Computed values

When Ru-doped Σ7 (321)[$\bar{1}$11] symmetric tilt grain boundary in bcc Mo (most stable site, one solute atom per 0.93 nm²) is calculated with r2SCAN meta-GGA, the distance from the Ru solute to the nearest Mo atom is 2.48 Å, the net atomic charge of the Ru solute (Bader) is -0.94 e and the Voronoi volume of the Ru solute is 15.1 Å³.